Simulation summary

1. C interstitial within a freestanding 1T-HfS$_{2}$ monolayer: rev-vdW-DF2 (remark: the same atoms are lower as another defect; such values missed their lab check) (0/1-) CTL above the VBM 1.76 eV, (0/1-) CTL below the CBM -0.53 eV, (0/-1) charge transition level relative to the vacuum level -4.76 eV, (2+/0) CTL above the VBM 0.27 eV, (2+/0) CTL below the CBM 0.96 eV, (+2/0) charge transition level relative to the vacuum level -6.25 eV
2. cubic Y$_{2}$O$_{3}$ [Ia$\bar{3}$], V$_{O}$, net spin 0 μB at charge +2 and 1 μB at charge +1: HISS (remark: this method missed its lab check) (2+/1+) CTL above the VBM 3.60 eV, (2+/1+) CTL below the CBM 2.83 eV